[r²SCAN+rVV10] ferroelectric orthorhombic (Pca2_1) Hf0.5Zr0.5O2(001) sandwiched between RuAl(110) electrodes under short-circuit conditions, 8 cation planes thick, ordered alloy, CsCl-type RuAl strained to fit the film, abrupt single-domain model, polarization counted from cubic fluorite, with 1/2 N added for each outermost cation at its top interface, polarized away from the top interface, at the interface that the polarization points toward (remark: not checked against measurements; the film reconstructed here): areal density of contacts from the film's O to the electrode's Al = 5.0 per nm², shortest length of contacts from the film's O to the electrode's Al = 1.83 Å, mean length of contacts from the film's O to the electrode's Al = 1.91 Å, areal density of contacts from the film's O to the electrode's Ru = 7.6 per nm², shortest length of contacts from the film's O to the electrode's Ru = 2.16 Å, mean length of contacts from the film's O to the electrode's Ru = 2.32 Å